| crystal | symmetry | case | experimental value | theory | modulus of rigidity [GPa] | elastic modulus (E) [GPa] |
|---|---|---|---|---|---|---|
| Lu₄CaON₄ | I4/mmm | - | - | DFT-r2SCAN | 135.3 | 320 |
| NaSbO₄H₂ | P2₁2₁2 | - | - | r²SCAN+rVV10 | 43 | 110 |
| BeOsGe | I4mm | - | - | DFT-r2SCAN | 174 | 416 |
| ZrIr | Cmcm | - | - | DFT-PBE | 64.6 | 174 |
| NiScAs | P6₃/mmc | spin polarization neglected | - | DFT-r2SCAN | 66 | 170 |
| Be₂Ti₅B₄ | Immm | - | - | DFT-r2SCAN | 148 | 343 |
| Pb₃Br₂ClF₃ | Cmme | spin polarization neglected | - | DFT-r2SCAN | 18 | 47 |
| alpha-AlLiSi₂O₆ | - | - | shear modulus 72 GPa (spodumene, single crystal, 298 K, isotropic aggregate value); AlLiSi2O6 (keatite type, P41212): Young's modulus 118 GPa (ceramic) | DFT-r2SCAN | 85 | 215 |
| ordered W₀.₇₅Mo₀.₂₅O₂ | P1 | spin polarization neglected | - | DFT-r2SCAN | 126 | 327 |
| PdGdSb | P6₃mc | - | - | DFT-r2SCAN | 43 | 112 |
| Ni2GaSi3 | P-4m2 | - | - | DFT-r2SCAN | 75 | 194 |
| Au₇Nb₅ | P3m1 | - | - | DFT-r2SCAN | 61 | 166 |
| Rh₃ScC | Pm3̄m | - | - | DFT-r2SCAN | 95 | 250 |
| HfRe2 | P63/mmc | - | - | DFT-r2SCAN | 79 | 216 |
| ScNiP | Pnma | - | - | DFT-r2SCAN | 97 | 242 |
| Ni3Sn-type Al₃La | P6₃/mmc | - | - | DFT-r2SCAN | 42 | 103 |